Simulation summary

With r2SCAN-L, we obtain for antiperovskite InSc3N (at a pressure of 6 GPa) a density of states within about 0.2 eV of the Fermi level of 0.474 states/eV per atom.

Calculations on PtV8 in I4/mmm, No. 139 with rMS-RPBEl yield a density of states within about 0.2 eV of the Fermi level of 1.032 states/eV per atom.

Calculations on RhV3Hf2 in R-3m, No. 166 (biaxial ε∥ = +0.5%, (0001) plane) with DFT (r2SCAN) yield a density of states within about 0.2 eV of the Fermi level of 0.531 states/eV per atom, an energy relative to the unstrained cell of 0.607 meV/atom and a mean in-plane stress, positive in tension of 1.185 GPa.

With v2-sregTM, we obtain for ordered Sn0.5Ge1.5Pb3 in I-4m2, No. 119 ((001) biaxial strain, ε∥ = +3%, ε⊥ = 0) a density of states within about 0.2 eV of the Fermi level of 0.243 states/eV per atom.